r²SCAN+rVV10//rev-vdW-DF2 predicts that the elementary step CH3OH* + Cl* → CH3O* + HCl* on Ru(0001) (remark: the same calculation in rev-vdW-DF2 missed its lab check; only an estimate, as no saddle converged) has a transition-state energy relative to the separately adsorbed reactants of 1.51 eV.

r²SCAN+rVV10//rev-vdW-DF2 gives the elementary step CH2CH* + O* → CH2C* + OH* on Mo(110) (remark: the same calculation in rev-vdW-DF2 missed its lab check) a transition-state energy relative to the separately adsorbed reactants of 1.56 eV.

RPBE//rev-vdW-DF2 gives the elementary step Rh(CH2CHCH2)(CO)2* + O* → Rh(CH2CHCH2)(CO)* + CO2* on Rh(111) (remark: the path may rise further; only an estimate, as no saddle converged) a transition-state energy relative to the separately adsorbed reactants of 1.77 eV.

r²SCAN+rVV10//rev-vdW-DF2 predicts that the reaction Ir(acac)(CO)2* + O* → Ir(CO)2* + CH3C(O)2CHC(CH3)O* on Ir(111) (acac: acetylacetonate) (remark: the same calculation in rev-vdW-DF2 missed its lab check; the path may rise further; only an estimate, as no saddle converged) has a transition-state energy relative to the separately adsorbed reactants of 2.09 eV.